Calculated properties

formula	system	functional	effective coordination number of Hf	mean bond length of Hf [Å]	effective coordination number of Zr	mean bond length of Zr [Å]	effective coordination number of O	mean bond length of O [Å]
noncentrosymmetric orthorhombic Pca2₁ polymorph of Hf₀.₅Zr₀.₅O₂	coherent with the (011) plane of the polar phase at -2% biaxial strain, in its own most stable orientation, one SQS supercell (Hf₁₆Zr₁₆O₆₄)	r²SCAN+rVV10	6.8	2.120	6.8	2.133	3.4	2.125